Simulation summary

α-cristobalite SiO2(101) with 4.9 single silanols per nm², loss peak (mostly the O-H stretch of OH bonded to Al) in the infrared difference spectrum (after less before, reacting groups only, field normal to the surface, 20 cm-1 line width) of the step Al-O-H* + Hf(NMe2)4 → Al-O-Hf(NMe2)3* + HNMe2 (earlier: AlMe3 monomer binds at O-H and loses Me as CH4, then H2O replaces the grafted group's Me with OH, releasing CH4 (twice)), 1.6 nm² cell
functional: r2SCAN+rVV10
remark: not checked against measurements; the product may have lower forms
IIR lost per cell (one line of equal height): 29 km/mol